Simulation summary

Formula	Case	Theory	Remark	Result
volume diffusion of hydrogen in ruthenium	-	rev-vdW-DF2	the same calculation in r2SCAN missed its lab check	interstitial H migration barrier 0.50 eV
H migration along a Σ3 [1-10](111) symmetric tilt boundary of bcc-W	-	RPBE	the same calculation in r2SCAN missed its lab check	interstitial H migration energy along [1-10] 0.65 eV; interstitial H migration energy along [11-2] 0.65 eV
hydrogen diffusion along the CSL heterointerface of Ru(0001) and N-terminated TiN(111)	16:13 coincidence cell, rotation angle 13.9°, TiN strained by 0.3% and 0.3%	RPBE	the same calculation in r2SCAN missed its lab check; an idealized interface	interstitial H migration energy along [2-1-10] 0.63 eV; interstitial H migration energy along [01-10] 0.63 eV